Simulation summary

r²SCAN on r²SCAN+rVV10 geometries gives a surface O atom (bonded to Si, and to In of the adsorbate; accepting an H bond from O; 0.4 Å below the adsorbate-free surface's top heavy atom) beside the adsorbed product of the step O-H* + InMe3 → O-InMe2* + CH4 on (101)-oriented α-cristobalite SiO₂ with a single-silanol surface concentration of 4.9 × 10¹⁴ cm⁻² (coverage 0.61 per nm²) (remark: the product may have lower forms) a Bader effective charge of oxygen in the ground state of -1.52 e and a Bader charge of O with the core hole (hole charge included) of -0.86 e.
LAK ΔSCF on r²SCAN geometries gives a Zn atom (neighbours O at 1.93, 1.95 and 2.03 Å; H at 1.85 Å; nearest metal In at 2.96 Å; 1.85 Å from the defect) at an O vacancy holding one H (charge +1; as H on metal; the missing O was bonded to 1 In and 2 Zn; nearest metals In at 1.9 Å, Zn at 2.2 Å, Zn at 2.3 Å, Zn at 3.3 Å and In at 4.1 Å) in InGaZnO₄ in a low-density amorphous state at 5.24 g/cm³ (remark: not checked against measurements; a learned potential made the glass; includes a lasting rearrangement of the glass; without the cell's charged background, about 0.2 eV higher per unit of positive charge) a Zn 2p chemical shift in binding energy, referenced to the average of all Zn sites in the defect-free film of 0.12 eV.
harmonic transition-state theory on optB88-vdW//rev-vdW-DF2 gives the reaction Ru(Me-amd)(CO)* → Ru(CO)* + Me-amd* on Ru(10-11) (Me-amd: N,N'-dimethylacetamidinate) (remark: the same calculation in rev-vdW-DF2 missed its lab check on barriers; close to its periodic image, so may depend on the cell's size) a log10 k_f(200 °C) in s⁻¹ of 10.6, a log10 k_f(300 °C) in s⁻¹ of 11.3 and a log10 k_f(400 °C) in s⁻¹ of 11.8.
harmonic transition-state theory on r²SCAN+rVV10//rev-vdW-DF2 predicts that SiHI₂* -> SiHI* + I* on RhSi(011) with the MnP structure, Si-terminated, in the b < a < c setting (remark: the same calculation in rev-vdW-DF2 missed its lab check on barriers) has a log10 k_f(200 °C) in s⁻¹ of 12.3, a log10 k_f(300 °C) in s⁻¹ of 12.4, a log10 k_f(400 °C) in s⁻¹ of 12.4 and a log10 of the reverse rate constant in s⁻¹ at 300 °C, per site at unit coverages of 10.0.
RPBE//r²SCAN+rVV10 predicts that the reaction Al(CH3)3(g) → Al(CH3)2* + CH3* (dissociative adsorption) at the two atoms of one dimer (bare As and bare As) on clean GaAs(001)-β2(2×4) (the dimer is a top one, 2.55 nm² cell) (remark: r2SCAN+rVV10 missed its lab check on barriers; a higher saddle may lie on the way) has a barrier height referenced to the adsorbed state of 1.60 eV, a ΔE_TS with reactants at infinite separation as reference of 1.54 eV and an activation energy for the back reaction of 1.79 eV.
harmonic transition-state theory on RPBE//rev-vdW-DF2 predicts that the elementary step SiF₄* + * → SiF₃* + F* on TaSi₂(101̄2) with Si termination has a log10 k_f(200 °C) in s⁻¹ of 1.4, a log10 k_f(300 °C) in s⁻¹ of 3.1, a log10 k_f(400 °C) in s⁻¹ of 4.4, a log10 of the reverse rate constant in s⁻¹ at 300 °C, per site at unit coverages of 2.6 and a log10 of the reactive sticking probability at 300 °C of -12.7.
harmonic transition-state theory on RPBE//rev-vdW-DF2 gives the surface reaction MoO(N(CH₃)₂)(ads) → Mo(N(CH₃)₂)(ads) + O(ads) on Mo(111) a log10 k_f(200 °C) in s⁻¹ of 3.6, a log10 k_f(300 °C) in s⁻¹ of 5.3, a log10 k_f(400 °C) in s⁻¹ of 6.4 and a log10 of the reverse rate constant in s⁻¹ at 300 °C, per site at unit coverages of 8.2.
HSE06 gives As_O in m-hafnium(IV) oxide (on the O site with 4 Hf neighbours at a mean 2.20 Å, net spin 0 μB at charge +3 and 1 μB at charge +2, in a metastable form at charge +2) (remark: it has rearranged away from the named sites; one charge is never the lowest (negative U); the host also self-traps holes; such values missed their lab check) a 0 K emission peak width (FWHM) for capture of a VBM hole by the +2 charge state of 0.56 eV.
r²SCAN+rVV10 gives the band of the Si-N stretch of NH2 bonded to Si (mixed with the motion of the slab's own bonds; one mode per cell) at the reacting site after the step N-H* + HfCp(NMe2)3 → N-Hf(C5H5)(NMe2)2* + HNMe2 on β-Si3N4(0001) with 6.0 NH2 and 6.0 NH per nm² (1.5 nm² cell) (remark: such values missed their lab check in r2SCAN+rVV10; the product may have lower forms) a ν̃_harm of 855 1/cm.
r²SCAN + transition-state theory with a kT/h prefactor predicts that a Si dangling bond (backed by three N) near the interface of SiO2 on Si3N4 (2.0 Å into the amorphous Si3N4 from interface 1, total charge 0, reaction: Si-H → bare Si + H on a nearby anion) (remark: one path at one site in one model; the products have a lower arrangement; not checked against measurements) has a common logarithm of the zero-point-corrected back-reaction rate in s⁻¹ at 125 °C of -2.3 and a common logarithm of the zero-point-corrected back-reaction rate in s⁻¹ at 400 °C of 4.2.
PBEsol (partly with r²SCAN force constants) + T-matrix and Boltzmann transport predicts that N_O in c-diindium trioxide (charge +3, 2 unpaired electrons, N relaxed off the site, no free-carrier scattering) (remark: the same calculation in r2SCAN missed its lab check on dopants that give free carriers; the defect's scattering is probably a little low; leaves out scattering by the defect's spin or reorientation; rough, as an atom is too loosely held to be harmonic) has a critical defect concentration for a 10% drop in κ_L at room temperature of 8.4e+18 cm⁻³ and a critical defect concentration for a 50% drop in κ_L at room temperature of 1.7e+20 cm⁻³.
r2SCAN gives an H-occupied O vacancy in amorphous Ga-Zn oxide with Ga:Zn = 1:5 (charge +1, with H bonded to Zn at 1.67 Å, Zn at 1.68 Å, and 2.89 Å from the nearest O) (remark: a learned potential made the glass; this method's wavenumbers just missed their lab check) a largest harmonic wavenumber of the hydrogen vibrations of 1574 1/cm and a Bader net charge on hydrogen of -0.43 e.
RPBE at r²SCAN's lattice gives interstitial H in zinc-blende CdTe (F-43m) (charge -1, C2v symmetry, local vibrational mode: the highest of 3, an asymmetric Cd-H-Cd stretch) a harmonic wavenumber for a supercell of 64 lattice sites with single-k-point sampling of 1078 1/cm.
HSE06 on r²SCAN geometries predicts that an O atom (bonded to 4 Zn; 3.45 Å from the defect) at interstitial H (charge -1; as a hydroxyl; nearest metals Zn at 2.5 Å, Zn at 2.5 Å, Zn at 2.6 Å, Zn at 2.8 Å and Zn at 3.0 Å) in amorphous In-Ga-Zn oxide (In:Ga:Zn = 1:3:6) (remark: such values missed their lab check; a learned potential made the glass; it may ionize in a larger cell; metals trap two of the electrons, and in HSE06 such forms are almost never as stable as charge +1) has a C_Q (e²qQ/h) of ¹⁷O of -2.50 MHz.
transition-state theory on rev-vdW-DF2//r²SCAN+rVV10 gives the reaction Hf(OiPr)4 → Hf(OiPr)3* + OiPr* (Hf(OiPr)4 = tetraisopropoxohafnium) at a full inhibitor layer of acetylacetone (enol) (bound by Hacac → C5H7O2* + ½ H2; 2.7 per nm²), less one molecule per cell, on clean (110) facet of W (1.48 nm² cell, gas at 10 Pa) (remark: not checked against measurements; a higher saddle may lie on the way; from a constrained structure, not a true saddle; with estimated vibrations) an Arrhenius parameter E_a for the rate constant from the adsorbed state at 250 °C of 0.21 eV, a decadic logarithm of the rate coefficient in s⁻¹ for reaction out of the adsorbed state at 250 °C of 11.0, a common logarithm of the rate coefficient for the reverse process (per second) at 250 °C of 10.5 and a log₁₀ of the forward reaction rate per surface site (s⁻¹) at 250 °C, back reaction ignored of 2.0.
PBEsol gives S at the Σ3 (112)[1-10] symmetric tilt grain boundary in fcc Ir (1.38 solute atoms per nm²) (remark: the same calculation in r2SCAN missed its lab check) a segregation energy at the most favorable segregation site, referenced to the lowest-energy bulk Ir site (negative means segregation is favorable) of -1.12 eV.